DFT results

reaction 2 MoOCl4(g) + 3/2 Si2H6(g) → Mo(s) + MoO2Cl2(g) + 3 SiCl2(g) + 9/2 H2(g)
functional: optB88-vdW//rev-vdW-DF2
remark: this method missed its lab check, putting depositions too far uphill
E$_{elec}$(products) − E$_{elec}$(reactants): 0.52 eV
Gibbs free energy of reaction at 200 °C and 1 bar partial pressure of each gas: -2.96 eV
Gibbs free energy of reaction at 300 °C and 1 bar partial pressure of each gas: -3.62 eV
Gibbs free energy of reaction at 400 °C and 1 bar partial pressure of each gas: -4.27 eV

reaction Ru(PhEt)(chd)(g) + 28 H2O(g) → Ru(s) + 14 CO2(g) + 37 H2(g), PhEt: ethylbenzene, chd: 1,3-cyclohexadiene
functional: optB88-vdW//rev-vdW-DF2
remark: this method missed its lab check, putting depositions too far uphill
E$_{elec}$(products) − E$_{elec}$(reactants): 11.40 eV
Gibbs free energy of reaction at 200 °C and 1 bar partial pressure of each gas: -6.45 eV
Gibbs free energy of reaction at 300 °C and 1 bar partial pressure of each gas: -8.80 eV
Gibbs free energy of reaction at 400 °C and 1 bar partial pressure of each gas: -11.26 eV